Calculated properties

clean W(110), reaction NMe2* → MeN=CH2* + H* (ligand's decomposition on a metal; following HNMe2 → NMe2* + H), A = 1.13 nm² per surface cell / transition-state theory on rev-vdW-DF2//r2SCAN+rVV10 / log10 of the rate constant of crossing the barrier in s⁻¹ (100 °C): 7.7 / log10 of the rate constant of crossing the barrier in s⁻¹ (200 °C): 8.8 / log10 of the rate constant of crossing the barrier in s⁻¹ (300 °C): 9.5 / log10 of the rate constant of crossing the barrier in s⁻¹ (400 °C): 10.0